{"formula": "alpha-Al2O3", "sg": "R-3c", "case": "Cr on Al's site, charge +2, spin 1/2, about C1 symmetry, nucleus: O with 3 Al at 1.88 to 2.02 Å and 1 Cr at 1.96 Å, 1.96 Å from the atom with the most spin", "xc": "DD-PBE0 on HSE06 geometries", "isotropic hyperfine parameter a for ¹⁷O [MHz]": -0.45, "anisotropic ¹⁷O hyperfine coupling constant b (A∥ = a + 2b) [MHz]": -4.41, "¹⁷O quadrupole coupling constant [MHz]": 3.56, "net spin within the atom's Voronoi cell [electrons]": 0.000}
{"formula": "Si2CN4", "sg": "Aea2", "case": "Au on C's site", "xc": "DD-RSH-CAM", "0–0 transition energy for hole capture starting from charge state -2 [eV]": 4.21, "Franck–Condon shift for hole capture at charge -2 [eV]": 1.09, "mean phonon energy Eph for capture of a hole by the -2 charge state [meV]": 84, "classical barrier for nonradiative hole capture in charge state -2 [eV]": 2.23, "PL peak position for radiative hole capture by the -2 charge state [eV]": 3.12, "emission FWHM at 300 K for hole capture in charge state -2 [eV]": 0.74}
{"formula": "subsurface interstitial C under the Ru(10-11) surface", "case": "1.5 C atoms/nm², most stable site up to 2.15 Å deep", "xc": "rev-vdW-DF2", "maximum host-atom displacement Δr_max [Å]": 0.98, "host-lattice strain energy [eV]": 1.56}
{"formula": "iron monoaluminide", "sg": "Pm-3m", "case": "in tension along [110], other stresses relaxed", "xc": "r²SCAN", "remark": "a lower, probably false magnetic state was set aside; run without spin, though a magnetic state lies lower at the highest stress; past the first instability in r2SCAN", "true stress at 22.5% elongation [GPa]": 40.6, "true stress at 25% elongation [GPa]": 41.4, "true stress at 27.5% elongation [GPa]": 41.6, "true stress at 30% elongation [GPa]": 41.3, "true stress at 32.5% elongation [GPa]": 40.5}
{"formula": "aqueous [MgBr(H2O)5]⁺", "case": "octahedral, singlet", "xc": "ωB97M-V/SMD//B3LYP-D4 with no outer waters", "IAO-derived charge on the magnesium atom [e]": 1.62, "IAO partial charge on coordinated Br [e]": -0.87, "mean IAO fragment charge per aquo ligand [e]": 0.05, "IAO partial charge of the most positively charged hydrogen atom [e]": 0.435}
{"formula": "two-step thermal ALD cycle Ni(dmap)2 → Al(CH3)3 depositing Ni on Ni(111)", "case": "doses: 10 Pa for 2 s then 100 Pa for 10 s, with 5 s purges, dmap: 1-dimethylamino-2-propoxide", "xc": "a mean-field microkinetic model on rev-vdW-DF2 (worse than guessing on published processes)", "remark": "this model missed its lab check; may miss an oxide, with no Hubbard U; the model has no sink for the precursor's carbon, so any that stays limits growth; no growth of Ni, with solid Al2O3 favoured; that may be false, as this functional puts deposition too far uphill", "net areal density of Ni atoms added per cycle at 100 °C [atoms/nm²]": 0.00}
{"formula": "m-hafnium oxide", "case": "Lu_{Hf}-Zr_{Hf}, charge +1, spin 1, about C1 symmetry, nucleus: Lu with 7 O at 2.13 to 2.43 Å, part of the defect, 2.25 Å from the atom with the most spin", "xc": "HSE06", "net spin within the atom's Voronoi cell [electrons]": 0.006, "l = 0 projected spin population in the atom's PAW sphere [electrons]": -0.002, "spin-up minus spin-down p occupation in the atom's PAW sphere [electrons]": 0.002, "d contribution to the site's PAW-sphere spin magnetisation [electrons]": -0.004, "f-orbital spin population in the atom's PAW sphere [electrons]": 0.011}
{"formula": "H at an interstitial site in amorphous In-Zn oxide (In:Zn = 1:2 at. ratio)", "case": "mean over samples, Fermi level at the conduction band minimum, against ½H2", "xc": "r²SCAN", "remark": "a learned potential made the glass; the activation energy is too high, to judge by measurements", "formation plus migration energy for long-range diffusion, from the lowest-energy site, charge state +1 [eV]": -0.22}